Simulation summary

Within r2SCAN, TaVN2 (P3m1) is found to have a lattice parameter a of 3.533 Å, a unit cell dimension c of 12.64 Å, a crystallographic density D$_{x}$ of 9.474 g/cm³, a nearest-neighbor distance averaged over all atoms of 2.013 Å, a minimum distance from V to its nearest neighbors of 1.948 Å and a largest V–ligand distance in the first coordination shell of 2.162 Å.
Within PBEsol, Bi$_{2}$AsPO$_{8}$ (#5) is found to have a calculated band gap of 3.20 eV.